a free-standing ZrO2 slab (parent phase: polar orthorhombic Pca21, orientation: (011), cation layers: 6) (polarization along c, 1 F⁻ adsorbed on the positive surface and 1 O replaced by F on the negative surface per 38 Å² cell) was studied in PBEsol on r2SCAN+rVV10 geometries (remark: not checked against measurements; rough, as the bare film leaves this phase), where its ΔE_rxn per surface charge pair for bare slab + HF → modified slab + H2O equals -1.381 eV.
Within harmonic transition-state theory on rev-vdW-DF2, H atom transfer from adsorbed CH3CH(CH3)OH to the Si-terminated C54-TiSi2(111) surface, leaving CH3CH(CH3)O* (remark: this method missed its lab check on barriers) is found to have a log10(k_f/s⁻¹) at 200 °C of 9.6, a log10(k_f/s⁻¹) at 300 °C of 10.1, a log10(k_f/s⁻¹) at 400 °C of 10.4, a log10 of the reverse rate constant in s⁻¹ at 300 °C, per site at unit coverages of 2.5 and a reactive sticking coefficient at 300 °C (log10) of -1.7.
the W adatom on Si/W-terminated W5Si3-type W5Si3(101) (ideal cut) was studied in RPBE (remark: the same calculation in r2SCAN missed its lab check on pure metals' adatoms; its lowest form is W on Si's site plus Si adatom; a lower path may exist; uses lower magnetic states in which it wasn't relaxed; another, rearranged cut of this plane is lower; this ideal face wouldn't be stable in equilibrium; the path runs obliquely to this direction), where its ΔE_mig (⊥ [-1-11], relative to lowest metastable state on path) equals 1.85 eV and its energy of the saddle point for diffusion perpendicular to [-1-11] with respect to the unreconstructed defect equals 1.85 eV.
Within r2SCAN+rVV10, polar orthorhombic (Pca21) HfO2 with La on 6.25% of the cation sites, compensating vacancies on 1.56% of the O sites and uncompensated vacancies on 1.56% of the O sites (stress-free, one quasi-random Hf30La2O62 cell) (remark: not checked against measurements) is found to have a cell length a of 5.257 Å, a unit-cell edge b of 5.036 Å and a cell length c of 5.083 Å.
an isolated Cu⁰–Pd⁰ atom pair (lowest state found, impact parameter b = 0, vs. E_cm) was studied in scalar-relativistic PBE0 (remark: not checked against measurements), where its distance of closest approach r_0 at E = 1 eV equals 1.824 Å, its distance of closest approach r_0 at E = 3 eV equals 1.715 Å, its distance of closest approach r_0 at E = 10 eV equals 1.531 Å, its distance of closest approach r_0 at E = 30 eV equals 1.319 Å, its distance of closest approach r_0 at E = 100 eV equals 1.063 Å and its distance of closest approach r_0 at E = 300 eV equals 0.830 Å.
a 5-layer stack of BN in Ab Bc Ab Bc Cb stacking (stacking listed bottom to top, anions in uppercase) was studied in HSE06 on r2SCAN+rVV10 geometries (remark: not checked against measurements), where its atom-averaged electrostatic potential of layer 2 minus that of layer 1 (counting from the bottom) equals 129.6 mV, its atom-averaged electrostatic potential of layer 3 minus that of layer 2 (counting from the bottom) equals -110.1 mV, its atom-averaged electrostatic potential of layer 4 minus that of layer 3 (counting from the bottom) equals 112.6 mV and its atom-averaged electrostatic potential of layer 5 minus that of layer 4 (counting from the bottom) equals -18.7 mV.
Within CCSD(T) with measured sublimation enthalpies, the reaction Ru(cymene)(chd)(g) + 43/2 O2(g) → Ru(s) + 16 CO2(g) + 11 H2O(g) (chd: 1,3-cyclohexadiene, cymene: p-cymene) is found to have a ΔH_rxn(298 K) of -94.80 eV.
Cl migration by the interstitial mechanism in ZrN (space group Fm-3m) (at rest Cl takes a site of N and pushes that atom out, under 1 bar of Cl2, as if the solution stayed dilute and no compound formed) was studied in r2SCAN + harmonic transition-state theory (remark: not checked against measurements; the small cell strains the interstitial, raising its energy; the small cell strains the saddle, raising its energy), where its log10 permeability in atoms/(m·s) at 100 °C equals -99.2, its log10 permeability in atoms/(m·s) at 400 °C equals -47.2 and its log10 permeability in atoms/(m·s) at 800 °C equals -23.1.
Within r2SCAN, an extra Ir atom in amorphous SiO2 (charge 0, mean over cells' lowest sites) (remark: a learned potential made the glass) is found to have a Bader charge of Ir of -0.13 e and a total magnetization of 1 Bohr magnetons.
Within r2SCAN on r2SCAN+rVV10 geometries, a C atom (bonded to O and Co, and to 2 Ru and Al of the surface; one of 2 alike) of intact adsorbed Co(CO)3(NO) on bare RuAl(110) (coverage 1.00 per nm²) (remark: at best metastable, as a reacted form is lower) is found to have a net Bader charge of the carbon atom in the ground state of 0.34 e, a final-state Bader charge of C, including the core-hole charge of -0.31 e, a change in adsorbate Bader electron population from the ground state to the core-hole state (overestimates electron transfer) of 1.05 and a range (max − min) of C 1s shifts over like atoms in the initial-state approximation of 0.10 eV.
A Cu atom occupying a B lattice site in cubic BAs was studied in DD-RSH-CAM (remark: less sure for a partly filled d or f shell; this method missed its lab check), where its donor level (+1/0) above E_v equals 0.22 eV, its donor level (+1/0) below E_c equals 1.57 eV, its acceptor level (0/-1) above E_v equals 0.61 eV, its acceptor level (0/-1) below E_c equals 1.19 eV, its double acceptor level (-1/-2) above E_v equals 1.25 eV and its double acceptor level (-1/-2) below E_c equals 0.54 eV.
Within r2SCAN+rVV10, polar orthorhombic (Pca21) HfO2 with Ba on 3.12% of the cation sites and compensating vacancies on 1.56% of the O sites ((001) film at -2% biaxial strain, one quasi-random Hf31BaO63 cell, uniform polarization reversal through the tetragonal structure) (remark: the tetragonal structure is distorted) is found to have a saddle-point volume per cation site of 32.61 Å^3 and a computed electronic band gap (at the transition state) of 4.79 eV.
Within r2SCAN, hydrogen interstitial (H_i) in a-In-Ga-Zn-O with In:Ga:Zn = 3:1:1 (N = 168 atoms, sample 3) (remark: a learned potential made the glass; the activation energy is too high, to judge by measurements; corrected for the glass's own relaxation) is found to have a long-range diffusion barrier relative to the most stable site, q = +1 of 1.25 eV.
The reaction MoO2Cl2 → MoO2Cl2* (between the inhibitors) at a full inhibitor layer of butylphosphonic acid (bound by BuPO3H2 → PC4H10O3* + ½ H2; 5.4 per nm²), less one molecule per cell, on bare W(110) (1.48 nm² cell, gas at 10 Pa) was studied in transition-state theory on rev-vdW-DF2//r2SCAN+rVV10 (remark: not checked against measurements; from a constrained structure, not a true saddle; the adsorbed precursor is ionized, so this holds only at about one per cell; the inhibitors move aside, over an unknown barrier; the reference layer relaxed to a lower form; the top may be a constrained point on the way into the layer; with estimated vibrations), where its decadic logarithm of the rate coefficient in s⁻¹ for reaction out of the adsorbed state at 400 °C equals 6.1.
Within HISS, a Li atom occupying a Ga lattice site in beta-Ga2O3 (space group C2/m) (4-fold O-coordinated Ga site, mean distance 1.84 Å, total magnetic moment 3 μB for q = +1 and 2 μB for q = 0, metastable configuration for q = 0) (remark: the spin is unsure; the host also self-traps holes; from an extrapolated curve; such barriers missed their lab check, and real ones can be far lower) is found to have a classical hole-capture energy barrier from the crossing of the configuration-coordinate curves, initial charge 0 of 0.02 eV.
Within rev-vdW-DF2, decomposition of adsorbed CHNH to adsorbed CH and adsorbed NH on Si/Ti-terminated Ti5Si3(0001) (remark: the program warned about an electronic state) is found to have a breaking C-N bond distance at the TS of 2.09 Å, an absolute value of the transition-state imaginary frequency, frozen slab of 305 cm-1, a q_Bader(ads) at the TS of -2.01 e and a ZPE difference between transition state and initial state of -0.11 eV.
Within LAK, BaPd2P4 (space group I4/mmm) (r2SCAN structure) is found to have an average carrier speed at the Fermi level of 5.08 ×10⁵ m/s.
In on Al's site in alpha-Al2O3 (space group R-3c) (charge -1, spin 1/2, about C3 symmetry, nucleus: O with 3 Al at 1.82 to 1.93 Å and 1 In at 2.34 Å, 2.34 Å from the atom with the most spin, mean of 3 alike) was studied in DD-PBE0 on HSE06 geometries (remark: this charge is never the stable one), where its ¹⁷O Fermi contact term equals -30.9 MHz, its ¹⁷O axial hyperfine parameter b with A∥ = a + 2b equals -3.18 MHz, its e²qQ/h for ¹⁷O equals 2.48 MHz and its Voronoi spin population of the atom equals 0.023 electrons.
attack by OH⁻(aq) on the SiON model cluster Si(NHSiH3)(OSiH3)(OH)-NHSiH3 with rupture of the Si–N bond (3 additional explicit water molecules, 1 M etchant, associative mechanism) was studied in LC-ωPBE-D3(BJ)/SMD//B3LYP-D4 (remark: this method missed its lab check), where its ΔG of the reactant complex vs. separated reactants (25 °C) equals 3.9 kJ mol⁻¹, its ΔG of TS1 for Si-O bond formation at 25 °C with respect to the separate reactants equals 47.0 kJ mol⁻¹, its relative Gibbs energy of intermediate 1 (adduct, 25 °C, separated reactants = 0) equals 6.6 kJ mol⁻¹, its ΔG(separated reactants → TS2) at 25 °C (H transfer) equals 42.9 kJ mol⁻¹, its Gibbs free energy change from the separated reactants to the second intermediate, an adduct, at 25 °C equals 36.3 kJ mol⁻¹ and its relative Gibbs energy of the post-reaction complex (25 °C, separated reactants as zero) equals -33.2 kJ mol⁻¹.
Within r2SCAN+rVV10, the reaction C2H2(g) → C2H2* (addition to dangling bonds; one C atom bonds to each site) at the two atoms of one dimer (bare Si and bare Si) on otherwise H-covered 3C-SiC(001)-2×1 (lateral cell area of 1.52 nm²) (remark: this method missed its lab check on barriers; a barrierless path may exist; the saddle may be that of another motion) is found to have a barrier height referenced to the adsorbed state of 0.00 eV, a ΔE‡ measured from the infinitely separated reactants of -1.42 eV and a reverse barrier of 2.21 eV.
the gas-phase reaction [Sn(OEt)4]2 → 2 Sn(OEt)4 was studied in a collision-limit estimate on ωB97M-V//PBE0-D3(BJ) (remark: not checked against measurements), where its upper-bound log10 k(p→∞) at 200 °C, with k in s⁻¹ equals 4.2, its upper-bound log10 k(p→∞) at 300 °C, with k in s⁻¹ equals 7.1 and its upper-bound log10 k(p→∞) at 400 °C, with k in s⁻¹ equals 9.1.
Within transition-state theory on optB88-vdW//r2SCAN+rVV10, the reaction [C2H3O2]* + Mo(cht)(CO)3 → [C2H3O2]Mo(cht)(CO)2* + CO (Mo(cht)(CO)3 = tricarbonyl(cycloheptatriene)molybdenum) at a full inhibitor layer of acetic acid (bound by AcOH → C2H3O2* + ½ H2; 5.6 per nm²), less one molecule per cell, on pristine TiN(100) (surface cell area 1.78 nm², p = 10 Pa) (remark: not checked against measurements; a spectator ligand has slipped on or left its metal; an unconfirmed saddle; with estimated vibrations) is found to have a base-10 logarithm of the per-site net rate in s⁻¹ at 150 °C, assuming no competing reactions of -18.3, a base-10 logarithm of the per-site net rate in s⁻¹ at 250 °C, assuming no competing reactions of -15.4 and a base-10 logarithm of the per-site net rate in s⁻¹ at 350 °C, assuming no competing reactions of -13.4.
Within one-shot HSE06 on r2SCAN+rVV10 orbitals and geometries, an unsupported 6-cation-layer Hf0.5Zr0.5O2 (110) slab cleaved from the tetragonal P42/nmc phase (indices in the a, b, c = 3.6, 3.6, 5.2 Å setting, Hf/Zr alternating plane by plane, after adsorption of 1 NH3 per side per 26 Å² cell) (remark: not checked against measurements; it may have no barrier to the lower form; sensitive to the arrangement of H; only metastable; the k-mesh can miss a band edge) is found to have a depth of the bulk conduction band minimum below the mean vacuum level of the two faces of 1.39 eV.
The reaction Ru(tmm)(CO)3 → Ru(tmm)(CO)2* + CO* (Ru(tmm)(CO)3 = tricarbonyl(trimethylenemethane)ruthenium) at a full inhibitor layer of 3-hexyne (bound by hexyne → C6H9* + ½ H2; 3.3 per nm²) on bare Mo(110) (1.54 nm² cell) was studied in optB88-vdW//r2SCAN+rVV10 (remark: not checked against measurements), where its ΔE_r for forming the adsorbed products from the non-interacting reactants equals -0.39 eV.